DFT results

Formula & Symmetry & System & Method & Remark & Result & measured \\
\hline
NiPt3Si4 & P2_1/m & (210)-oriented surface, without spin polarization & r2SCAN & - & E_surf 1.4 J/m^2 & - \\
F4INb2 & Im-3m & - & r2SCAN+rVV10 & - & formation energy -2.5 eV/atom & - \\
Al3Cu3Zn2 & R-3m & - & r2SCAN & - & volume per atom 15 Å3/atom & - \\
PoTe5Y4 & Fdd2 & - & the study of doping limits (r2SCAN+rVV10, against HSE06's band edges) & - & lowest Fermi level attainable by p-type doping, referenced to the VBM 0.28 eV; n-type Fermi-level pinning position below the conduction band edge -0.89 eV & - \\
CeHfO16Th6 & F-43m & - & r2SCAN & - & elastic shear modulus 66 GPa; Young's modulus of elasticity 174 GPa & - \\
FeNiSb & P-62m & - & PBEsol & - & volume per atom 17 Å3/atom & - \\
AlPt8 & Cmmm & (151)-oriented surface & r2SCAN & - & work function Φ 5.3 eV & - \\
Mg8Ni15CrO24 & Cmm2 & - & r2SCAN+U & - & formation energy -1.9 eV/atom & - \\
Hf16O48RuZn15 & P1 & (111)-oriented surface & r2SCAN & perhaps lowered by a distortion & E_surf 1.7 J/m^2 & - \\
Al2SiO & R-3m & - & r2SCAN & - & volume per atom 18 Å3/atom & - \\
AlLa2O6Rh & P2_1/m & (121)-oriented surface & r2SCAN & - & E_surf 1.4 J/m^2 & - \\
LaNiO6SrTa & Pc & (001)-oriented surface & r2SCAN+U & - & E_surf 1.4 J/m^2 & - \\
WS2 & P-62c & - & vdW-DF3-opt2 & - & energy per unit area required to peel a layer from the bulk 18.9 meV/Å^2 & - \\
ε-NTi2 & P4_2/mnm & - & r2SCAN & - & mass per unit volume 4.95 g/cm3; decomposition energy ΔEd (compound minus competing phases) -52 meV per atom; E_coh per atom 6.18 eV/atom; total density of states (TDOS) at EF 0.45 per eV per atom & density = 4.91 g/cm³ (X-ray density) \\
CsMg2BiTe & Pnma & - & HSE06+D3 & - & volume per atom 33 Å3/atom & - \\
AlLiMgP2 & Pna2_1 & - & r2SCAN & - & elastic shear modulus 34 GPa; Young's modulus of elasticity 85 GPa & - \\
AlF31Mg7OZn8 & Cm & - & derived from HSE06, and from the study of self-trapping (r2SCAN+rVV10, with the carrier's self-interaction removed) & - & calculated band gap minus the self-trapped hole level depth 2.27 eV & - \\
BeC5Y6 & P6_3/mcm & - & r2SCAN+rVV10 & - & formation energy -0.4 eV/atom & - \\
BeNNa & P2_13 & - & r2SCAN & - & mass per unit volume 2.66 g/cm3; E_coh per atom 3.75 eV/atom & - \\
Ca3Pt2 & C2/m & (20-3)-oriented surface & r2SCAN & - & work function Φ 2.5 eV & - \\
Ba7CuFe8As16O44 & Pm & - & r2SCAN+U & - & calculated band-gap energy 0.8 eV & - \\
BeGeLa2O6 & R-3 & - & HSE06 & - & calculated band-gap energy 5.3 eV & - \\
Dy2O7Pt2 & P2_1 & - & a search for hops corrected in HSE06 (with a learned potential, which alone relaxed some or all structures) & here with no correction for the supercell's size & HSE06 migration barrier of interstitial Cu along the lowest-energy path 0.54 eV & - \\
Bi3Pd2 & P6_3/mmc & - & r2SCAN & - & formation energy -0.2 eV/atom & - \\